Simulation summary

crystal  space group  case  theory  result
WCu₅  R32, No. 155  -  HSE  density of states within about 0.2 eV of the Fermi energy 0.321 states/eV per atom; spin polarization around the Fermi energy -2.34 %; Hill-averaged shear modulus GH 48.68 GPa; Young's modulus (Voigt–Reuss–Hill average) 131.9 GPa; C11 247.7 GPa; C12 134.2 GPa
WRu₂Ni  P4/mmm, No. 123  +1% [001] uniaxial strain  HSE  density of states within about 0.2 eV of the Fermi energy 0.337 states/eV per atom; mean Fermi velocity ⟨vF⟩ 7.170 10⁵ m/s; strain energy Es 1.181 meV per atom; longitudinal stress in uniaxial tension (+) or compression (−) 2.867 GPa
Nb₄AlSiC₂  P6̄m2, No. 187  -  vdW-DF3-opt1  density of states within about 0.2 eV of the Fermi energy 0.348 states/eV per atom
YRh₂PtB  P4/mmm, No. 123  -  HSE  density of states within about 0.2 eV of the Fermi energy 0.039 states/eV per atom
Mo₂CrMn₃  R3̄m, No. 166  biaxial ε∥ = +1%, (0001) plane  GGA-PBEsol  density of states within about 0.2 eV of the Fermi energy 1.455 states/eV per atom; strain energy Es 3.347 meV per atom; average in-plane stress (tensile positive) 4.574 GPa
CuInBi  P6₃mc, No. 186  -  r²SCAN  density of states within about 0.2 eV of the Fermi energy 0.435 states/eV per atom
NbMoN  P4/nmm, No. 129  -  HSE12+SOC  density of states within about 0.2 eV of the Fermi energy 0.215 states/eV per atom
CdSiN₂  I4̄m2, No. 119  same cell size and shape as CdCN₂  TM  density of states within about 0.2 eV of the Fermi energy 0.086 states/eV per atom
Mg₂Ga₃  R3̄m, No. 166  -  HSE  density of states within about 0.2 eV of the Fermi energy 0.322 states/eV per atom
YCu₅Sb  P4/mmm, No. 123  -  sX-LDA  density of states within about 0.2 eV of the Fermi energy 0.461 states/eV per atom
ZnY2  P4/mmm  -  HSEsol+SOC  density of states within about 0.2 eV of the Fermi energy 0.908 states/eV per atom
Zr2Co2Ag  Immm  -  HSEsol  density of states within about 0.2 eV of the Fermi energy 0.436 states/eV per atom; spin polarization around the Fermi energy -7.74 %; largest atomic spin magnetic moment 1.402 μB
Mg₂PtAg  Pmmm, No. 47  -  optB88-vdW  density of states within about 0.2 eV of the Fermi energy 0.304 states/eV per atom; mean Fermi velocity ⟨vF⟩ 9.211 10⁵ m/s
C15 NbCr2  Fd-3m  +1.6% uniaxial strain along [001]  MS-B86bl  density of states within about 0.2 eV of the Fermi energy 1.063 states/eV per atom; strain energy Es 0.985 meV per atom; longitudinal stress in uniaxial tension (+) or compression (−) 1.713 GPa
Pt₃Ag₂  P3̄m1, No. 164  -  MS0  density of states within about 0.2 eV of the Fermi energy 0.792 states/eV per atom
BaMgInSn₂  I4̄m2, No. 119  -  PBEsol+SOC  density of states within about 0.2 eV of the Fermi energy 0.370 states/eV per atom
VAgZn2  P4/mmm  on the lattice of VAgAl2  GGA-PBEsol  density of states within about 0.2 eV of the Fermi energy 0.604 states/eV per atom; mean Fermi velocity ⟨vF⟩ 3.992 10⁵ m/s; directionally averaged bare plasma frequency 4.680 eV; basal-plane Drude plasma energy ħω_p 4.963 eV; ωp ∥ c 4.055 eV; orientation-averaged ρλ product 11.53 10⁻¹⁶ Ω m²
Zr₂ReRh  P4/mmm, No. 123  same cell size and shape as Zr₂FeRh  GGA-PBEsol  density of states within about 0.2 eV of the Fermi energy 0.275 states/eV per atom
Ti₃Mo₂Cu  P4/mmm, No. 123  -  TPSS  density of states within about 0.2 eV of the Fermi energy 1.117 states/eV per atom
SrCuSi  P6₃/mmc, No. 194  -  LDA  density of states within about 0.2 eV of the Fermi energy 0.690 states/eV per atom
RhPd₃  I4/mmm, No. 139  -  vdW-DF2  density of states within about 0.2 eV of the Fermi energy 1.589 states/eV per atom; mean Fermi velocity ⟨vF⟩ 2.736 10⁵ m/s; spin polarization around the Fermi energy -15.67 %; largest atomic spin magnetic moment 1.157 μB
ScRhZnAu  Pmmm, No. 47  -  HSEsol  density of states within about 0.2 eV of the Fermi energy 0.366 states/eV per atom; mean Fermi velocity ⟨vF⟩ 6.180 10⁵ m/s
Au5Sn  R32  at 5 GPa  LDA (VWN)  density of states within about 0.2 eV of the Fermi energy 0.275 states/eV per atom
Ti3NbRu4  P4/mmm  -  EV93  density of states within about 0.2 eV of the Fermi energy 0.468 states/eV per atom